Simulation summary

ZrC in Fm-3m, no. 225, Fe on the Zr site, Δμ_i ≤ 0 and vacancy E_f ≥ 0 as the only bounds on the rich limits, no limits from other compounds by optB86b-vdW on r2SCAN geometries (remark: not checked against measurements) => solution energy (Zr-rich, Fe from bulk Fe) 4.17 eV, solution energy (C-rich, Fe from bulk Fe) 2.98 eV
pristine Pd(111), Si atom (in C3H9Si; bonded to 3 C, and to Pd of the surface) of reacted SiHMe3 (split into C3H9Si (on Pd) and H (on Pd)), adsorbate coverage of 0.95 per nm² by RPBE ΔSCF on r2SCAN+rVV10 geometries (remark: its lab check passed, but had no case like this; other products may be lower) => core-level Si 2p3/2 binding energy (from the Fermi level, calibrated to one measured line) 99.20 eV
amorphous In-Ga oxide (In:Ga = 1:5), Ga atom (bonded to 4 O; 3.21 Å from the defect) at interstitial H (charge -1; as H on metal; nearest metals Ga at 1.6 Å, Ga at 1.7 Å, Ga at 2.7 Å, Ga at 3.1 Å and Ga at 3.1 Å) by LAK on r2SCAN geometries (remark: such values missed their lab check; a learned potential made the glass; usually not the lowest form at this charge) => quadrupole coupling C_Q of ⁷¹Ga 13.8 MHz
single-layer PbS with the SnS-type structure, geometry optimization started from a polar phase by HSE06 on r2SCAN+rVV10 geometries (remark: not checked against measurements; it has no polar well) => valence band maximum relative to the vacuum above (at 0.80 of the way from Γ to Y) -4.773 eV, conduction band minimum relative to the vacuum above (at 0.84 of the way from Γ to X) -2.405 eV